DD-r²SCAN run on elemental silicon (Si), substitutional Bi dopant paired with Ni at an interstitial site, net spin 0 μB at charge +1 and 1 μB at charge 0 (remark: the pair isn't bound at some charges; such barriers missed their lab check, and real ones can be far lower) finished: Marcus capture barrier (electron capture at charge +1) = 0.20 eV
DD-r²SCAN run on c-diindium trioxide, Mn incorporated on the In sublattice, on the In site with 6 O neighbours at a mean 2.19 Å, net spin 3 μB at charge +1 and 4 μB at charge 0, in a metastable form at charge +1 (remark: such barriers missed their lab check, and real ones can be far lower) finished: Marcus capture barrier (electron capture at charge +1) = 0.03 eV
r²SCAN run on wurtzite GaN (P63mc), Li on Ga's site next to O on N's site, net spin 2 μB at charge +1 and 1 μB at charge 0 (remark: the carrier changes its orbital on the way; one charge would lose its carrier to a band; from an extrapolated curve; such barriers missed their lab check, and real ones can be far lower) finished: Marcus capture barrier (hole capture at charge 0) = 0.12 eV
HSE06 run on 4H-SiC (P63mc), vanadium (V, which isn't a vacancy) on Si's site next to a vacancy of Si, on the hexagonal site of Si and the quasi-cubic site of Si, net spin 1 μB at charge 0 and 2 μB at charge -1 (remark: the same atoms are lower as another defect; the spin is unsure; may be a broken-symmetry spin state; such barriers missed their lab check, and real ones can be far lower) finished: Marcus capture barrier (electron capture at charge 0) = 1.65 eV, classical capture barrier from the configuration-coordinate curves (hole capture at charge -1) = 1.67 eV, Marcus capture barrier (hole capture at charge -1) = 1.56 eV
r²SCAN run on ordered Hf₀.₅Zr₀.₅O₂ (Pc, No. 7), N incorporated on the O sublattice, on the O site with 1 Hf + 2 Zr neighbours at a mean 2.11 Å, net spin 0 μB at charge +3 and 1 μB at charge +2, in a metastable form at charge +2 (remark: it has rearranged away from the named sites; the carrier changes its orbital on the way; one vibration describes it poorly; the host also self-traps holes; from an extrapolated curve; such barriers missed their lab check, and real ones can be far lower) finished: Marcus capture barrier (hole capture at charge +2) = 0.31 eV
HISS run on m-hafnium(IV) oxide, W incorporated on the Hf sublattice paired with the Hf vacancy, net spin 2 μB at charge +2 and 1 μB at charge +1 (remark: the same atoms are lower as another defect; the pair isn't bound at some charges; such barriers missed their lab check, and real ones can be far lower) finished: Marcus capture barrier (electron capture at charge +2) = 1.76 eV
DD-r²SCAN run on gallium monoarsenide (GaAs), Sn incorporated on the Ga sublattice paired with the As vacancy, net spin 0 μB at charge 0 and 1 μB at charge -1 (remark: the same atoms are lower as another defect; other motions may carry the capture; such barriers missed their lab check, and real ones can be far lower) finished: Marcus capture barrier (hole capture at charge -1) = 0.27 eV
DD-r²SCAN run on beta-trisilicon tetranitride, C incorporated on the Si sublattice paired with Hf incorporated on the Si sublattice, net spin 0 μB at charge 0 and 1 μB at charge -1 (remark: such barriers missed their lab check, and real ones can be far lower) finished: Marcus capture barrier (electron capture at charge 0) = 1.08 eV, classical capture barrier from the configuration-coordinate curves (hole capture at charge -1) = 1.56 eV, Marcus capture barrier (hole capture at charge -1) = 2.28 eV